r2SCAN gives the (0001) surface of Zr5Ge3 (space group P63/mcm) (remark: on the ZrGe side of (0001), next to Zr) a dissociation barrier of adsorbed H2 (r2SCAN) of 0.11 eV and a transition-state energy ETS for dissociative adsorption of H2 (r²SCAN) of -0.21 eV.

r2SCAN predicts that the (001) surface plane of monoclinic CsAsSe3 (space group #4) (remark: on (001), next to Cs and Se) has a dissociation barrier of adsorbed H2 (r2SCAN) of 1.30 eV, a dissociative adsorption barrier of gas-phase H2 (r2SCAN) of 1.245 eV and a transition-state energy ETS for dissociative adsorption of H2 (r²SCAN) of 1.25 eV.

r2SCAN gives the (0001) surface plane of hexagonal RbNi2In9 (space group #191) (remark: on the RbNi2In3 side of (0001), next to Ni) a dissociation barrier of adsorbed H2 (r2SCAN) of 0.07 eV and an energy of dissociatively adsorbed H2 with adjacent fragments, using the r²SCAN functional of -0.14 eV.

r2SCAN predicts that the (102) surface plane of tetragonal Ca2BiF2 (space group #139) (remark: on (102), next to Bi and Ca) has a dissociation barrier of adsorbed H2 (r2SCAN) of 0.79 eV, a dissociative adsorption barrier of gas-phase H2 (r2SCAN) of 0.708 eV, an energy of dissociatively adsorbed H2 with adjacent fragments, using the r²SCAN functional of 0.64 eV and a transition-state energy ETS for dissociative adsorption of H2 (r²SCAN) of 0.71 eV.

r2SCAN predicts that the (010) surface plane of orthorhombic NaSn3As3 (space group #26) (remark: on (010), next to Na and Sn) has a dissociation barrier of adsorbed H2 (r2SCAN) of 1.53 eV, a dissociative adsorption barrier of gas-phase H2 (r2SCAN) of 1.452 eV and a transition-state energy ETS for dissociative adsorption of H2 (r²SCAN) of 1.45 eV.

r2SCAN predicts that the (111) surface plane of A15 Ta3Au (remark: on (111), nearest to Au and Ta) has a dissociation barrier of adsorbed H2 (r2SCAN) of 0.25 eV and a transition-state energy ETS for dissociative adsorption of H2 (r²SCAN) of -0.28 eV.

r2SCAN predicts that the (211) surface plane of cubic Y4Ge3 (space group #220) (remark: on the first side of (211), next to Ge and Y) has a dissociation barrier of adsorbed H2 (r2SCAN) of 0.14 eV, an energy of dissociatively adsorbed H2 with adjacent fragments, using the r²SCAN functional of -0.41 eV and a transition-state energy ETS for dissociative adsorption of H2 (r²SCAN) of -0.03 eV.

r2SCAN gives the (110) surface plane of half-Heusler LiMgBi (remark: on (110), next to Bi, Li and Mg) a dissociation barrier of adsorbed H2 (r2SCAN) of 1.03 eV, a dissociative adsorption barrier of gas-phase H2 (r2SCAN) of 0.946 eV, an energy of dissociatively adsorbed H2 with adjacent fragments, using the r²SCAN functional of 0.42 eV and a transition-state energy ETS for dissociative adsorption of H2 (r²SCAN) of 0.95 eV.

r2SCAN predicts that the (0001) surface plane of trigonal niobium hemicarbide (space group #164) (remark: on (0001), next to Nb) has a dissociation barrier of adsorbed H2 (r2SCAN) of 0.06 eV, an energy of dissociatively adsorbed H2 with adjacent fragments, using the r²SCAN functional of -2.13 eV and a transition-state energy ETS for dissociative adsorption of H2 (r²SCAN) of -0.56 eV.

r2SCAN gives the (10-14) surface plane of rhombohedral Y2AsS (space group #166) (remark: on (10−14), next to Y) a dissociation barrier of adsorbed H2 (r2SCAN) of 1.37 eV, a dissociative adsorption barrier of gas-phase H2 (r2SCAN) of 1.197 eV, an energy of dissociatively adsorbed H2 with adjacent fragments, using the r²SCAN functional of 0.62 eV and a transition-state energy ETS for dissociative adsorption of H2 (r²SCAN) of 1.20 eV.

r2SCAN gives the (101) surface of HfMnSi (space group Pnma) (remark: on (101), nearest to Hf) a dissociation barrier of adsorbed H2 (r2SCAN) of 0.04 eV and a transition-state energy ETS for dissociative adsorption of H2 (r²SCAN) of -0.32 eV.

r2SCAN predicts that the (010) surface plane of monoclinic MgHg2Te3 (space group #9) (remark: on (010), next to Hg and Te) has a dissociation barrier of adsorbed H2 (r2SCAN) of 1.27 eV, a dissociative adsorption barrier of gas-phase H2 (r2SCAN) of 1.191 eV, an energy of dissociatively adsorbed H2 with adjacent fragments, using the r²SCAN functional of 0.90 eV and a transition-state energy ETS for dissociative adsorption of H2 (r²SCAN) of 1.19 eV.

r2SCAN predicts that the (011) surface plane of orthorhombic Sc5As2S (space group #62) (remark: on (011), next to Sc) has a dissociation barrier of adsorbed H2 (r2SCAN) of 0.01 eV, an energy of dissociatively adsorbed H2 with adjacent fragments, using the r²SCAN functional of -1.62 eV and a transition-state energy ETS for dissociative adsorption of H2 (r²SCAN) of -0.28 eV.

r2SCAN gives the (111) surface plane of L12 ScIn3 (remark: on (111), next to Sc) a dissociation barrier of adsorbed H2 (r2SCAN) of 0.84 eV, a dissociative adsorption barrier of gas-phase H2 (r2SCAN) of 0.558 eV and a transition-state energy ETS for dissociative adsorption of H2 (r²SCAN) of 0.56 eV.

r2SCAN predicts that the (100) surface plane of bilayer ruthenate Ca3Ru2O7 (remark: on (100), nearest to Ca and O) has a dissociation barrier of adsorbed H2 (r2SCAN) of 0.14 eV, a dissociative adsorption barrier of gas-phase H2 (r2SCAN) of 0.031 eV and a transition-state energy ETS for dissociative adsorption of H2 (r²SCAN) of 0.03 eV.

r2SCAN predicts that the (121) surface plane of orthorhombic Nd3Mg4Ga4 (space group #71) (remark: on (121), next to Ga and Nd) has a dissociation barrier of adsorbed H2 (r2SCAN) of 0.04 eV, an energy of dissociatively adsorbed H2 with adjacent fragments, using the r²SCAN functional of -0.95 eV and a transition-state energy ETS for dissociative adsorption of H2 (r²SCAN) of -0.21 eV.